With PBE, we obtain for rock-salt SrS (Fm-3m) a mass density of 3.58 g cm⁻³, an energy relative to the most stable decomposition products of -807 meV per atom and an atomisation energy per atom of 4.50 eV atom⁻¹. Experimentally, it has a density of 3.643 g/cm³ and a cohesive energy of 4.65 eV per atom (from formation heats).